DFT results

Q: What does ωB97M-V//ωB97X-D3(BJ) give for gaseous HfMeF2 (name: difluoro(methyl)hafnium)?
A: The E(cation, optimized) − E(cation, neutral geometry) is -0.41 eV and the energy of the optimised anion relative to the vertically formed anion is -0.02 eV.

Task: estimate the ωB97M-V//ωB97X-D3(BJ) result for gaseous Ru(allyl)(cod) (name: (allyl)(1,5-cyclooctadiene)ruthenium).
Answer: E(cation, optimized) − E(cation, neutral geometry) -0.66 eV and energy of the optimised anion relative to the vertically formed anion -0.22 eV

Task: estimate the ωB97M-V//ωB97X-D3(BJ) result for gaseous MoF5(OH) (name: pentafluoro(hydroxo)molybdenum).
Answer: E(cation, optimized) − E(cation, neutral geometry) -1.96 eV and energy of the optimised anion relative to the vertically formed anion -0.68 eV

Q: What does ωB97M-V//ωB97X-D3(BJ) give for gaseous OsMe (name: methylosmium)?
A: The E(cation, optimized) − E(cation, neutral geometry) is 0.00 eV.

Q: What does ωB97M-V//ωB97X-D3(BJ) give for gaseous ZnMe(OtBu) (name: (tert-butoxo)(methyl)zinc)?
A: The E(cation, optimized) − E(cation, neutral geometry) is -0.37 eV.

Task: estimate the ωB97M-V//ωB97X-D3(BJ) result for gaseous AuCl2 (name: gold dichloride) (remark: a ground state's spin is unsure).
Answer: E(cation, optimized) − E(cation, neutral geometry) 0.00 eV

Q: What does ωB97M-V//ωB97X-D3(BJ) give for gaseous i-C4H10 (name: isobutane)?
A: The E(cation, optimized) − E(cation, neutral geometry) is -0.97 eV.

Q: What does ωB97M-V//ωB97X-D3(BJ) give for gaseous Al(OMe)2 (name: dimethoxoaluminium)?
A: The E(cation, optimized) − E(cation, neutral geometry) is -1.29 eV and the energy of the optimised anion relative to the vertically formed anion is -0.39 eV.

Task: estimate the ωB97M-V//ωB97X-D3(BJ) result for gaseous Mo(allyl)(CO) (name: (allyl)(carbonyl)molybdenum) (remark: a ground state's spin is unsure).
Answer: E(cation, optimized) − E(cation, neutral geometry) -0.39 eV and energy of the optimised anion relative to the vertically formed anion -0.02 eV

Task: estimate the ωB97M-V//ωB97X-D3(BJ) result for gaseous CuCl(CNMe) (name: chloro(methyl isocyanide)copper).
Answer: E(cation, optimized) − E(cation, neutral geometry) -0.11 eV

Task: estimate the ωB97M-V//ωB97X-D3(BJ) result for gaseous InBr3(PMe3) (name: tribromo(trimethylphosphine)indium).
Answer: energy of the optimised cation (weakly bound fragments) relative to the cation at the neutral geometry -0.82 eV

Q: What does ωB97M-V//ωB97X-D3(BJ) give for gaseous ZnMe(dmp) (name: (3-dimethylaminopropyl)(methyl)zinc)?
A: The E(cation, optimized) − E(cation, neutral geometry) is -1.00 eV.